First-principles data

r2SCAN+rVV10 gives interstitial N at the coincidence interface of C54 TiSi2(001) with two sheets of graphene (0.59 nm² of interface per solute atom, supercell of 1:4 surface unit cells, rotated 0.1°, graphene strain -2.8% and -3.4%, cell setting with a shortest and c longest) (remark: not checked against measurements; an idealized interface, with no sites tried inside the graphene; may depend strongly on the coverage; may not be fully relaxed; the fracture surfaces are metastable) a free-surface segregation energy (interstitial, bulk TiSi₂ reference, solute on the TiSi₂ fracture face, negative = binding) of -2.64 eV.